ωB97M-V/SMD//B3LYP-D4 with no outer waters predicts that aqueous [Cu(C3H4N2)2(OH)(H2O)2]⁺ (square pyramidal, doublet, ligand bound by 2 ring N, protonated at ring N ×2; ligand, in any protonation state: imidazole) has a HOMO energy level (E_HOMO) of -9.212 eV, a LUMO eigenvalue (state may have diffuse character) of 0.022 eV, a ΔG_solv (implicit solvent) of -278.9 kJ/mol and a total dipole moment (COM origin) of 10.22 D.
r²SCAN+rVV10 gives the etch step *RuCl3 + *Cl → RuCl4(g) (the Ru is an adatom, and takes Cl from the terrace) on Ru(10-10) with 1.1×10¹⁴ cm⁻² Cl adsorbed on the terrace (0.92 nm^2 surface supercell) (remark: r2SCAN+rVV10's magnetism here may be an artefact) a Bader charge of the reacting Cl at the TS of -0.49 e.
r²SCAN-D4//ωB97X-D3(BJ) predicts that the gas-phase reaction Si(OCH3)3(CH2CH2CH3) + cyclo[NHSiH2NHSiH2] → Si(OCH3)2(CH2CH2CH3)(NHSiH2NHSiH2OCH3) (second reactant: a molecular model of a silazane ring of two Si; surface modeled: silicon nitride) (remark: not checked against measurements; a structure keeps a stray imaginary mode; a lower saddle may exist) has an enthalpy of the singlet transition state for step 1 of 2 relative to the separated reactants at 298 K of 20.3 kJ/mol.
r²SCAN+rVV10 on rev-vdW-DF2 geometries gives an ordered monolayer of the alcohol C10H5F17O (R-OH → RO* + ½ H2, R = 1H,1H,2H,2H-perfluorodecyl) on Al(111) (clean surface) (3.63 molecules/nm², 1 per cell) (remark: not checked against measurements; a thicker slab binds a little more weakly) an energy change per molecule on reaction of the gas with the uncoated surface (negative if energy is released) of -1.85 eV.
ωB97M-V//ωB97X-D3(BJ) predicts that the gas-phase oxidative addition Ru(acac)2(CO) + N2H4 → Ru(acac)2(NH2)2(CO) (acac: acetylacetonate) (remark: this method missed its lab check on transition metals' reaction enthalpies; a species has a lower, rearranged form) has a ΔHr(T = 298 K) of 2.1 kJ/mol, a reaction free energy ΔG at 100 °C and 1 bar of 62.2 kJ/mol, a reaction free energy ΔG at 200 °C and 1 bar of 78.0 kJ/mol, a reaction free energy ΔG at 300 °C and 1 bar of 93.5 kJ/mol and a reaction free energy ΔG at 400 °C and 1 bar of 108.6 kJ/mol.
HSE06 hybrid DFT gives an Os_Zr center in monoclinic ZrO2 in #14 (charge +3, spin 1/2, about C1 symmetry, nucleus: O with 1 Os at 1.96 Å and 2 Zr at 2.16 to 2.17 Å, 1.96 Å from the atom with the most spin) an oxygen-17 hyperfine interaction tensor eigenvalue closest to zero of 1.95 MHz, a principal component of A(¹⁷O) with the second-largest magnitude of 6.81 MHz, a principal component of A(¹⁷O) with the largest absolute value of -12.8 MHz and a core spin-polarisation contribution to A_iso(¹⁷O) of 1.64 MHz.
r²SCAN ΔSCF on r²SCAN+rVV10 geometries gives a C atom (in C3CoNO4; bonded to O and Co) of reacted Co(CO)3(NO) (split into C2CoNO3 (on Ir) and CO (on Ir and O)) on Ir(111) with one fcc-bound O atom per four top-layer Ir atoms (2×2 periodicity) (coverage 0.98 × 10¹⁴ cm⁻²) (remark: its lab check passed, but had no case like this; other products may be lower) a C 1s core-level binding energy (CLBE, Fermi-level reference, aligned to one measured peak) of 286.12 eV.
ωB97M-V//r²SCAN+rVV10 predicts that Zr(NEtMe)4 adsorbed on Ge(100)-(2×1), with one OH and one H on each dimer, and every OH on the same side of the row (non-dissociative adsorption, θ = 0.39 nm⁻²) (remark: not checked against measurements; at best metastable, as a reacted form is lower in r2SCAN+rVV10) has an adsorption energy (negative if bound) of -1.35 eV.
r²SCAN ΔSCF predicts that an O atom (of a hydroxyl; neighbours In at 2.12 Å (which has 6 O), In at 2.12 Å (5 O), In at 2.64 Å (6 O); H at 0.972 Å; 0.97 Å from the defect) at two interstitial H from a split H2 (charge 0; as one H on metal and a hydroxyl; the metals nearest to either H are In at 1.8 Å, Ga at 2.3 Å, In at 2.7 Å, In at 2.7 Å and In at 2.8 Å) in amorphous In-Ga-O with In:Ga = 1:1 (remark: a learned potential made the glass) has a core-electron binding energy shift ΔCEBE of O 1s from the O mean in the defect-free film of 1.27 eV.
r2SCAN meta-GGA gives a Zn atom (bonded to 5 O; 3.78 Å from the defect) at an O vacancy (charge 0; the missing O was bonded to 3 In; nearest metals In at 1.5 Å, In at 2.2 Å, In at 2.6 Å, In at 3.5 Å and Zn at 3.5 Å) in amorphous In-Ga-Zn oxide (In:Ga:Zn = 5:1:6) (remark: such values missed their lab check; a learned potential made the glass; includes a lasting rearrangement of the glass) a ⁶⁷Zn quadrupole coupling C_Q (eQV_zz/h) of -24.0 MHz and a η (EFG) of 0.86.
PBE0-D3(BJ) on r²SCAN+rVV10 geometries predicts that the reaction Y-O + H2 → Y-H + H-O of one molecule with one Y-O bond in vitreous Y2O3 (local geometry of one bond selected for a low transition state: length 2.32 Å, Y–O–Y angles involving it 96° and 131°, 6 O nearest neighbours at the attacked Y, 3 Y at the leaving O) (remark: barely checked against measurements; a learned potential made the glass; other bonds change too; probably about 0.2 eV too low, to judge by coupled cluster on molecules; the search is unsure in glasses with a metal; includes the molecule's move from another atom, where it may react more easily) has a reaction barrier measured from the molecule's most stable state beside the bond of 0.08 eV.
RPBE//rev-vdW-DF2 predicts that the dissociation of adsorbed SiH3Cl into adsorbed SiH2Cl and H on Ni/Si-terminated NiSi(111) with 7.8 preadsorbed Ni atoms per nm² (cell cross-section 1.16 nm^2) (remark: an adsorbed state may be short-lived; the saddle is mainly another motion than the bond's breaking) has a reverse reaction barrier with respect to separately adsorbed products of 0.96 eV.
r2SCAN meta-GGA predicts that a freestanding 0.66 nm thick membrane with (100) surface orientation, made of cubic CoSi in #198 (from projections on atom-centered spheres, film 12 atomic layers thick, both surfaces ending in Co/Si and cut 0.87 Å above the next Co/Si layer, ordered adsorption of 5.2 Cl atoms per nm² on the upper one, current flow at 300 K along the in-plane <100> direction that conducts better) (remark: a lower magnetic state may have been missed; magnetic here, unlike the bulk, perhaps spuriously; functionals differ widely on its moments; very sensitive to the Fermi level) has a proportion of the total ballistic conductance G_bal in atomic plane 12 from the top (a plane of cobalt) of 16.7 %.
r2SCAN meta-GGA gives Zn2SnO4 (P4122) with Ce on 3.12% of the Zn sites (7.7×10²⁰ cm⁻³) (periodic array of neutral dopants, site beside 4 O, at the undoped r2SCAN lattice, no spin-orbit coupling) (remark: not checked against measurements; the relaxation didn't fully converge) a mean energy of the second-lowest minority-spin Ce f level in the conduction band (above the valence band edge) of 5.44 eV, a bottom of the second-lowest minority-spin Ce f level in the conduction band (above the valence band edge) of 5.41 eV, a top of the second-lowest minority-spin Ce f level in the conduction band (above the valence band edge) of 5.55 eV, a filling of the second-lowest minority-spin Ce f level in the conduction band of 0.0 % and a share on Ce of the second-lowest minority-spin Ce f level in the conduction band of 66 %.
HSE06 on r²SCAN geometries gives an O atom (bonded to 3 Ga; 3.11 Å from the defect) at an O vacancy holding one H (charge -1; as H on metal; the missing O was bonded to 3 In and 1 Ga; nearest metals In at 2.1 Å, In at 2.2 Å, Ga at 2.5 Å, In at 2.7 Å and In at 3.6 Å) in amorphous In-Ga-O with In:Ga = 3:1 (remark: such values missed their lab check; a learned potential made the glass; it may ionize in a larger cell; metals trap two of the electrons, and in HSE06 such forms are almost never as stable as charge +1) a C_Q (e²qQ/h) of ¹⁷O of 5.25 MHz.
PBE0-D3(BJ) on r²SCAN+rVV10 geometries predicts that the reaction Ta-O + CH3OH → Ta-OCH3 + H-O of one molecule with one Ta-O bond in vitreous Ta2O5 (single 1.9 Å bond picked for low TS energy, attacked Ta 6-fold coordinated by O, leaving O 2-fold coordinated by Ta, bond angle at that O 130°) (remark: the same calculation in r2SCAN+rVV10 missed its lab check on reaction energies; a learned potential made the glass; other bonds change too; the search is unsure in glasses with a metal; the attacked bond doesn't fully break) has an energy change on reaction, starting from the free gas and the gas-free glass (negative when favoured) of -0.42 eV.
ωB97X-D3(BJ) gives the protolytic elimination of HBr from WBr5 + HI to form WBr4I in the gas phase a length of the first reactant's tungsten–bromine bond undergoing reaction of 2.39 Å, a W-Br Mayer BO (reacting bond, reactant 1) of 1.20, a W partial charge in the first reactant (Hirshfeld scheme) of 0.39 e, a r(H-I) for the reacting bond of reactant 2 of 1.61 Å and a Mayer bond order of the reacting H-I bond in the second reactant of 0.99.
RPBE//rev-vdW-DF2 predicts that the surface reaction CF2C(O)CC(CF3)O* → CF2C(O)CC(CF2)O* + F* over η2-CuAl(001) (Al/Cu termination, b < c < a setting) has a barrier height from the adsorbed reactant to the transition state of 0.68 eV.
one-shot HSE06 on r²SCAN+rVV10 orbitals and geometries predicts that a freestanding (0001)-oriented film of wurtzite AlN (P63mc, 7 cation layers thick) (2×2 cell, 3 pairs of OH⁻ (+ face) and H⁺ (− face), 1 Al → Lu per 33 Å² cell, dopants in the outermost cation plane at the + face) (remark: not checked against measurements; includes a lasting rearrangement of the host; sensitive to the arrangement of H; the k-mesh can miss a band edge; 4f levels left out) has an ionization energy at the positive polar face of 5.55 eV, an ionization potential (IP) of the negative polar face of 3.91 eV, an EA (positive polar face) of 2.45 eV, an E_vac − E_CBM at the negative polar face of 0.82 eV and a theoretical band-gap energy (counting any surface states) of 3.1 eV.
HSE06 hybrid DFT predicts that a Ga_Mg-Ti_Mg pair in periclase (MgO) (charge -1, spin 1, about C2v symmetry, nucleus: Ga with 6 O at 2.18 to 2.43 Å, part of the defect, 2.74 Å from the atom with the most spin) (remark: the isotropic part lacks core polarization) has a ⁶⁹Ga A-tensor eigenvalue of least magnitude of -349 MHz, a ⁶⁹Ga A-tensor eigenvalue of intermediate magnitude of -354 MHz and a gallium-69 hyperfine parameter along the principal axis of strongest coupling of -358 MHz.
ωB97M-V//r²SCAN+rVV10 gives CF4 adsorbed on hydroxylated wurtzite ZnO(0001), with 5.6 bridging OH per nm² (coverage 0.92 per nm², intact) (remark: not checked against measurements; the slab has an unscreened polarization field) an adsorption energy (negative if bound) of -0.30 eV.
PBEsol on HSE06 geometries gives a Ni_Si center in zinc-blende SiGe (an ordered alloy, charge +1, spin 1/2, about C3v symmetry, nucleus: Ge with 1 Ni at 2.34 Å and 3 Si at 2.39 to 2.43 Å, 2.34 Å from the atom with the most spin, mean of 3 alike) (remark: sensitive to the k-mesh; rough, as it's sensitive to the k-mesh; the isotropic part lacks core polarization) an isotropic ⁷³Ge hyperfine constant of -3.89 MHz and a ⁷³Ge anisotropic hf coupling A_aniso (A∥ = A_iso + 2A_aniso) of -1.29 MHz.
r2SCAN meta-GGA predicts that an O atom (bonded to 2 Ga and 2 Zn; 3.23 Å from the defect) at interstitial H (charge -1; as H on metal; nearest metals Zn at 1.7 Å, Zn at 1.7 Å, Zn at 3.2 Å, Ga at 3.3 Å and Ga at 3.3 Å) in amorphous Ga-Zn oxide (Ga:Zn = 1:1) (remark: not checked against measurements; a learned potential made the glass; usually not the lowest form at this charge; without the cell's charged background, about 0.2 eV higher per unit of positive charge; with the core hole its sign may differ) has an O 1s BE shift (initial state only) vs. mean O BE of the defect-free film of 0.41 eV and a defect-induced initial-state shift in the O 1s binding energy of the same atom of 0.05 eV.
PBEsol on r²SCAN+rVV10 geometries predicts that a tetragonal P4mm BaTiO3(001) ferroelectric capacitor with Fe(001) electrodes under short-circuit boundary conditions (16 cation planes thick, ending in TiO2 below and BaO above, bcc Fe strained to fit the film, abrupt single-domain model, polarized away from the top interface, reached by spontaneous reversal from the opposite polarity) (remark: not checked against measurements; carriers spilled into the film in r2SCAN+rVV10, so barriers and fields reflect a pinned band edge, not the interface) has an E⊥ in the film (normal to the film plane, negative if opposing P) of -0.2 MV/cm.